First-principles data

crystal, system, method, remark, result
gaseous CCl2I, name: dichloroiodomethyl radical, CCSD(T)//ωB97X-D3(BJ), not checked against measurements, vertical ionization potential 8.05 eV; E(neutral) − E(anion) with both at the neutral equilibrium geometry 0.98 eV; EA_adiab 2.23 eV; anion vertical detachment energy 3.13 eV
gaseous SeO(OH)2, name: dihydroxooxoselenium, ωB97M-V//ωB97X-D3(BJ), not checked against measurements, vertical ionization potential 10.89 eV; IE_ad 10.49 eV; adiabatic EA (anion relaxes to weakly associated fragments) 1.80 eV; vertical photodetachment energy of the anion (loosely associated fragments) 2.84 eV
gaseous AlMe(AsH3), name: (arsine)(methyl)aluminium, ωB97M-V//ωB97X-D3(BJ), not checked against measurements, vertical ionization potential 7.22 eV; IE_ad 6.85 eV
gaseous RuFCl, name: chlorofluororuthenium, r2SCAN-D4//ωB97X-D3(BJ), not checked against measurements, vertical ionization potential 10.04 eV; IE_ad 9.80 eV; E(neutral) − E(anion) with both at the neutral equilibrium geometry 2.10 eV; EA_adiab 2.16 eV; anion vertical detachment energy 2.27 eV